Computed values

r2SCAN+rVV10 run on Rh(111) with 4.0×10¹⁴ cm⁻² F adsorbed on the terrace, etch step *RhF + *F → RhF2(g) (the Rh is an adatom, and takes F from the terrace), surface unit cell of 0.99 nm² (remark: r2SCAN+rVV10's magnetism here may be an artefact; the saddle may be that of another motion) finished: r(Rh-F) at the TS, bond formed = 3.27 Å, Rh–F separation at the saddle point (shortest of 3 bonds broken in the reaction) = 1.94 Å, length of the longest of 3 scissile Rh-F bonds in the transition-state geometry = 3.05 Å, ω_imag at the TS, lower bound on its absolute value = 47 cm⁻¹